Computed values

Formula	Space group	System	Theory	Remark	Integrated spin magnetization in the atom's Voronoi volume [electrons]
monoclinic HfO₂	P2₁/c, No. 14	vanadium substitutional on Hf, charge +2, spin 1/2, about C1 symmetry, nucleus: Hf with 7 O at 2.02 to 2.21 Å, 2.19 Å from the atom with the most spin	r2SCAN on HSE06 geometries	a lower, rearranged state exists	-0.011
hexagonal La2O3	P-3m1	F on O's site next to Zr on La's site, charge -1, spin 1/2, on the O site with 6 La at a mean 2.73 Å, about C1 symmetry, nucleus: La with 7 O at 2.30 to 2.92 Å, 3.68 Å from the atom with the most spin	r2SCAN on HSE06 geometries	the cell is far too small for this state	0.087
zinc-blende SiC	-	Zn substitutional on Si, 3C polytype, charge 0, spin 1, about C3v symmetry, nucleus: C with 3 Si at 1.84 Å and 1 Zn at 1.96 Å, 3.36 Å from the atom with the most spin	r2SCAN on HSE06 geometries	-	0.037
C	Fd-3m	Pd on C's site, charge -1, spin 3/2, about Td symmetry, nucleus: Pd with 12 C at 1.87 to 2.58 Å, part of the defect and with the most spin	PBEsol on HSE06 geometries	-	0.793